r2SCAN + Kubo-Greenwood on PBEsol geometries predicts that randomly placed Cu atoms on Ni sites in nickel monoaluminide [Pm3̄m, cubic] (concentration 24% on the nickel sublattice, 11.8 per 100 sites overall, frozen ions, orientationally averaged) has an electrical resistivity in the T → 0 limit of 6.7 μΩ-cm and a concentration-normalised residual resistivity of the defects of 0.57 μΩ cm per % of sites. PBEsol + Kubo-Greenwood gives randomly placed Pd atoms on W sites in wolfram [Im3̄m, cubic] (defect-to-lattice-site ratio 12.0:100, frozen ions, orientationally averaged) an electrical resistivity in the T → 0 limit of 65.6 μΩ-cm and a concentration-normalised residual resistivity of the defects of 5.5 μΩ cm per % of sites. r2SCAN + Kubo-Greenwood on PBEsol geometries gives randomly placed Cu atoms on Mo sites in molybdenum [Im3̄m, cubic] (defect-to-lattice-site ratio 6.0:100, frozen ions, orientationally averaged) an electrical resistivity in the T → 0 limit of 32.4 μΩ-cm and a concentration-normalised residual resistivity of the defects of 5.4 μΩ cm per % of sites.